With DFT (r2SCAN), we obtain for tetragonal ordered Mg0.5Cd0.5Pd (I4/mmm) a B0 of 119 GPa.